First-principles data

- wurtzite GaN, Mn_Ga-S_N, spin-polarized, total moment 4 μB at charge state +1 and 5 μB at charge state 0, not the lowest-energy structure but a metastable one at charge state +1: r2SCAN meta-GGA (remark: the carrier changes its orbital on the way; from an extrapolated curve; such barriers missed their lab check, and real ones can be far lower) classical activation energy for hole capture at charge 0, from the CC diagram 0.07 eV